First-principles data

amorphous Ta$_{2}$O$_{5}$ with 4.7 OH groups/nm², surface O atom (bonded to H and Ta, and to Hf of the adsorbate; 1.9 Å below the adsorbate-free surface's top heavy atom) beside intact adsorbed HfCl4, at a coverage of 0.79/nm²
functional: HSE06 ΔSCF on r2SCAN+rVV10 geometries
remark: its lab check passed, but had no case like this; one small patch, and a learned potential made the glass; the surface is metastable, as it has a lower form
core-level O 1s binding energy (from the vacuum level of the adsorbate-free surface, calibrated to one measured line): 536.66 eV
core-level O 1s binding-energy shift (relative to the substrate's own line): 1.35 eV

hydroxylated rutile SnO$_{2}$(110) with terminal OH groups at 4.7 per nm² and bridging OH groups at 4.7 per nm², C atom (in CHO2; bonded to H and 2 O) of the adsorbed product of the step OH* + HCOOH → O2CH* + H2O, at a coverage of 0.78/nm²
functional: r2SCAN ΔSCF on r2SCAN+rVV10 geometries
remark: not checked against measurements; the product may have lower forms; less sure, as electrons probably drifted into a level that the hole pulls down
core-level C 1s binding-energy shift (relative to C bonded to H and 2 O in gaseous HCOOH): -1.73 eV
final-state (screening) part of the C 1s shift (relative to C bonded to H and 2 O in gaseous HCOOH): -1.86 eV

cubic AlNi$_{3}$ (Pm$\bar{3}$m), L1_2 phase, under uniaxial tensile stress along [100]
functional: DFT-PBEsol
remark: past the first instability in PBEsol
strain energy (at 27.5% tensile strain): 360.6 meV/atom
strain energy (at 30% tensile strain): 418.5 meV/atom
strain energy (at 32.5% tensile strain): 477.6 meV/atom
strain energy (at 35% tensile strain): 537.4 meV/atom
strain energy (at 37.5% tensile strain): 597.0 meV/atom
strain energy (at 40% tensile strain): 655.6 meV/atom

parallel-stacked bilayer MgI$_{2}$ sliding from AbC AbC to AbC BcA, sites labeled bottom to top, uppercase for anions and lowercase for cations
functional: DFT (LDA)
remark: not checked against measurements; the LDA lacks long-range dispersion
interlayer binding energy (in AbC AbC stacking): 7.37 meV/Å²

gaseous AlH(OiPr), name: hydrido(isopropoxo)aluminium
functional: G0W0@ωB97X-D3(BJ)//ωB97X-D3(BJ)
remark: not checked against measurements
binding energy of occupied level 1 (counted from the highest, with levels of like energy grouped): 7.9 eV
binding energy of occupied level 2 (counted from the highest, with levels of like energy grouped): 10.6 eV
binding energy of occupied level 3 (counted from the highest, with levels of like energy grouped): 10.8 eV
binding energy of occupied level 4 (counted from the highest, with levels of like energy grouped): 11.1 eV
binding energy of occupied level 5 (counted from the highest, with levels of like energy grouped): 12.0 eV
binding energy of occupied level 6 (counted from the highest, with levels of like energy grouped): 12.7 eV

Co diffusion along the Σ27 (115)[1-10] symmetric tilt grain boundary in fcc Cu
functional: DFT-r2SCAN
remark: this method missed its lab check; may depend on the cell's width
activation energy in the easiest direction minus the bulk's: -0.52 eV
activation energy in the easiest direction minus the bulk's, plus the segregation energy: -0.53 eV

bare anatase TiO2(101), surface Ti atom (bonded to 5 O, and to Cl of the adsorbate; 0.8 Å below the adsorbate-free surface's top heavy atom; one of 3 alike) beside intact adsorbed TiCl4, coverage 0.86 per nm²
functional: r2SCAN+rVV10
shortest bond length Ti-O: 1.86 Å
longest bond length Ti-O: 2.05 Å
bond length Ti-Cl (to the adsorbate): 2.41 Å

inverse spinel SnZn$_{2}$O$_{4}$ (P4$_{1}$22), $\mathrm{Ba_{Sn}}$
functional: r2SCAN with HSE06 band edges
remark: such peaks were too low in GaN
emission peak if radiative (hole capture at charge -2): 1.49 eV

amorphous In-Ga oxide (In:Ga = 1:5), O atom (of a hydroxyl; neighbours Ga at 1.83 Å (which has 4 O), Ga at 2.07 Å (5 O); H at 0.983 Å; 0.98 Å from the defect) at interstitial H (charge +1; as a hydroxyl; nearest metals Ga at 2.3 Å, Ga at 2.6 Å, Ga at 2.6 Å, Ga at 2.7 Å and Ga at 2.9 Å), 1 eV broadening, energy scale calibrated to ZnO's measured peak
functional: r2SCAN with half a core hole
remark: such values missed their lab check; a learned potential made the glass
onset of the O K-edge absorption (where the cross-section reaches 0.25 Mb): 534.09 eV
centroid of the O K-edge absorption (over 528 to 548 eV): 540.65 eV
peak energy of the O K-edge absorption (1st of 2 peaks): 540.4 eV
peak energy of the O K-edge absorption (2nd of 2 peaks): 541.9 eV

otherwise hydrogen-saturated 2×1 silicon (001) surface, band of the wag of GeH2 bonded to two Ge (mixed with the bend of SiH bonded to Ge and two Si; one mode per cell) at the reacting site after the step Ge2H6(g) → Ge2H5* + H* (at the two atoms of one dimer (bare Si and bare Ge)), lateral cell size 2.4 nm²
functional: rev-vdW-DF2
remark: the product may have lower forms
harmonic wavenumber: 579 cm-1

amorphous In-Ga-Zn oxide (In:Ga:Zn = 2:1:3), In atom (bonded to 5 O; to 6 O without the defect; 2.44 Å from the defect) at an O vacancy (charge +2; the missing O was bonded to 2 In and 2 Zn; nearest metals In at 2.4 Å, In at 2.4 Å, Zn at 2.6 Å, Zn at 3.4 Å and Zn at 3.5 Å)
functional: DFT-r2SCAN
remark: such values missed their lab check, which had only other elements; a learned potential made the glass
quadrupole coupling C_Q of ¹¹⁵In: 237 MHz
field-gradient asymmetry η: 0.58

indium gallium oxide (amorphous, 1 In per 2 Ga), O atom (bonded to 1 In and 2 Ga; 3.69 Å from the defect) at interstitial H (charge -1; as a hydroxyl; nearest metals Ga at 2.3 Å, Ga at 2.4 Å, Ga at 2.6 Å, Ga at 3.0 Å and In at 3.3 Å)
functional: HSE06 on r2SCAN geometries
remark: such values missed their lab check; a learned potential made the glass; metals trap two of the electrons, and in HSE06 such forms are almost never as stable as charge +1
quadrupole coupling C_Q of ¹⁷O: 4.99 MHz

CH$_{3}$C(CH$_{3}$)CH$_{3}$(a) → CH$_{3}$C(CH$_{2}$)CH$_{3}$(a) + H(a) on Si-terminated t-WSi$_{2}$(112) predosed to a coverage of 7.2 N atoms/nm², simulation cell of 1.24 nm² in the surface plane
functional: optB88-vdW//rev-vdW-DF2
remark: not checked against measurements; the surface itself rearranges
reaction energy (each species adsorbed separately): 0.23 eV

HfO$_{2}$ + 6.25 at.% Er (cation basis), orthorhombic Pbca, antipolar, with 1.56% of O sites empty to balance the dopant charge, Hf$_{30}$Er$_{2}$O$_{63}$ SQS supercell, one configuration, matched to the polar phase's (111) plane at +2% biaxial strain, own lowest-energy orientation
functional: r2SCAN+rVV10
mean Bader charge of Er: 2.23 e
mean Bader charge of Hf: 2.73 e
mean Bader charge of O: -1.37 e

glassy Ga$_{2}$O$_{3}$, Ga atom (bonded to 4 O; to 5 O without the defect; 3.84 Å from the defect) at an O vacancy (charge 0; the missing O was bonded to 4 Ga; nearest metals Ga at 1.2 Å, Ga at 1.7 Å, Ga at 2.2 Å, Ga at 2.5 Å and Ga at 3.5 Å)
functional: HSE06 on r2SCAN geometries
remark: such values missed their lab check; a learned potential made the glass
quadrupole coupling C_Q of ⁷¹Ga: 23.4 MHz

O-covered Ir(111) (0.25 ML, fcc sites, 2×2), C atom (bonded to 2 H and 2 C) of intact adsorbed EtCOOH, at a coverage of 0.98/nm²
functional: r2SCAN ΔSCF on r2SCAN+rVV10 geometries
remark: its lab check passed, but had no case like this; at best metastable, as a reacted form is lower; the hole is probably overscreened in this small cell
core-level C 1s binding energy (from the Fermi level, calibrated to one measured line): 285.37 eV